DFT results

Task: estimate the r²SCAN+rVV10 result for Ag2In2Te3Se (C2).
Answer: electrons per atom (filled shells, Ag 4d) 9.9, band centre from the valence band top (filled shells, Ag 4d) -3.73 eV, electrons per atom (filled shells, In 5s) 1.1, band centre from the valence band top (filled shells, In 5s) -6.22 eV, electrons per atom (filled shells, In 5p) 1.7 and electrons per atom (filled shells, Te 5s) 1.7

Q: What does r²SCAN+rVV10 give for C9H10BrNO4S (P-1)?
A: The electrons per atom (filled shells, C 2p) is 2.7, the band centre from the valence band top (filled shells, C 2p) is -4.82 eV, the electrons per atom (filled shells, H 1s) is 0.6, the band centre from the valence band top (filled shells, H 1s) is -5.44 eV, the electrons per atom (filled shells, O 2p) is 4.6 and the band centre from the valence band top (filled shells, O 2p) is -3.47 eV.